Simulation summary

Cu3Ni (space group Pm-3m, cubic) | DFT (PBE) | average volume per atom 11.7 A^3/atom